Calculated properties

TaAlGe in Fdd2; r2SCAN; real part of the relative permittivity at 633 nm 9.2; imaginary part of the relative permittivity at 633 nm 22
GaPr2 in Pnma; r2SCAN; bulk modulus B 47 GPa